HSE06 on r2SCAN geometries run on underdense amorphous InGaZnO₄ of density 5.24 g/cm³, O atom (bonded to 1 In, 1 Ga and 1 Zn; 3.61 Å from the defect) at an O vacancy holding two H (charge 0; as two H on metals; the missing O was bonded to 2 In and 2 Zn; nearest metals Zn at 2.1 Å, In at 2.2 Å, Zn at 2.6 Å, In at 3.2 Å and Ga at 3.4 Å) (remark: such values missed their lab check; a learned potential made the glass; includes a lasting rearrangement of the glass) finished: oxygen-17 quadrupolar coupling C_Q = 5.42 MHz